DFT results

According to PBE, Al$_{2}$O$_{3}$ (R3m) (-3% biaxial strain in the (0001) plane) has a calculated direct gap E$_{g}$,dir of 4.547 eV. In the lab, unstrained Al2O3 (α (sapphire), R-3c) shows a band gap of 8.8 eV.
According to HSE06, In$_{2}$PAs (P3m1) has a calculated direct gap E$_{g}$,dir of 0.990 eV.
At the PBE+D3(BJ) level, Ga4TeSeS2 (P3m1) (+1.6% biaxial strain in the (0001) plane) shows an E$_{strain}$ of 3.878 meV atom⁻¹ and an average in-plane stress (tensile positive) of 1.640 GPa.
According to PW91, BaCoPdAs$_{2}$ (I$\bar{4}$m2) (remark: not the ground state; doubtful) has a net spin moment of 0.32 μB/atom.
At the revPBE+D3(BJ) level, InTe (P6$_{3}$/mmc) (remark: without LO-TO splitting) shows an ω$_{max}$(Γ) of 212 1/cm.
According to r2SCAN+D3(BJ), AuP$_{2}$SbSe$_{6}$ (C2) has a CBM effective mass of 0.72 m_0.
At the PBEsol level, CdHgZnSe$_{3}$ (Imm2) (remark: doubtful: the gap is so narrow that the bands may be crossed or inverted) shows a calculated VBM–CBM gap of 0.04 eV.
According to LDA, h-BN (-1.2% uniaxial strain along [11-20]) has an E$_{strain}$ of 3.784 meV atom⁻¹ and an axial stress under uniaxial loading (tensile positive) of -10.85 GPa.